DFT results

PBEsol (partly with r²SCAN force constants) + T-matrix and Boltzmann transport gives Ba on Zn's site in wurtzite ZnO (space group P63mc) (neutral, 1e20 defects/cm³) (remark: the same calculation in r2SCAN missed its lab check; may not be converged in the phonon mesh) a phonon thermal conductivity normal to the c-axis at 300 K of 23.7 W m-1 K-1 and a κph(300 K) along c of 27.7 W m-1 K-1.
HSE06 (partly with r²SCAN force constants) + T-matrix and Boltzmann transport gives Cr on Sn's site in rutile SnO2 (space group P42/mnm) (neutral, 2 unpaired electrons, 1e20 defects/cm³) (remark: the same calculation in r2SCAN missed its lab check; leaves out scattering by the defect's spin or reorientation) a phonon thermal conductivity normal to the c-axis at 300 K of 35.2 W m-1 K-1 and a κph(300 K) along c of 50.2 W m-1 K-1.
PBEsol (partly with r²SCAN force constants) + T-matrix and Boltzmann transport gives interstitial C in zinc-blende BP (space group F-43m) (neutral, 1e20 defects/cm³) (remark: the same calculation in r2SCAN missed its lab check; from a small supercell, whose images affect the defect strongly; the force constants are rough) a 300 K lattice thermal conductivity with phonon MFPs boundary-limited to 20 nm of 24.9 W m-1 K-1, a 300 K lattice thermal conductivity with phonon MFPs boundary-limited to 100 nm of 50.8 W m-1 K-1 and a 300 K lattice thermal conductivity with phonon MFPs boundary-limited to 1000 nm of 75.2 W m-1 K-1.
HSE06 (partly with r²SCAN force constants) + T-matrix and Boltzmann transport gives Ta on C's site in 4H-SiC (space group P63mc) (4H polytype, quasi-cubic (k) C site, charge +2, 1 unpaired electron, Ta relaxed off the site, no free-carrier scattering, averaged over directions) (remark: the same calculation in r2SCAN missed its lab check on dopants that give free carriers; the defect's scattering is probably a little low; leaves out scattering by the defect's spin or reorientation; from a small supercell, whose images affect the defect strongly) a lattice thermal conductivity at 300 K for a defect concentration of 1 × 10¹⁷ cm⁻³ of 464 W m-1 K-1, a phonon thermal conductivity at 300 K and a defect density of 1 × 10¹⁸ cm⁻³ of 415 W m-1 K-1, a phonon thermal conductivity at 300 K and a defect density of 1 × 10¹⁹ cm⁻³ of 265 W m-1 K-1 and a lattice thermal conductivity at 300 K for a defect concentration of 1 × 10²⁰ cm⁻³ of 97.7 W m-1 K-1.